First-principles data

At the RPBE level, bismuth diffusion along the Σ5 (210)[001] symmetric tilt grain boundary in fcc copper (remark: the same calculation in r2SCAN missed its lab check) shows a segregation energy referenced to the solute's lowest-energy site in bulk Cu (negative values favor segregation) of -1.58 eV.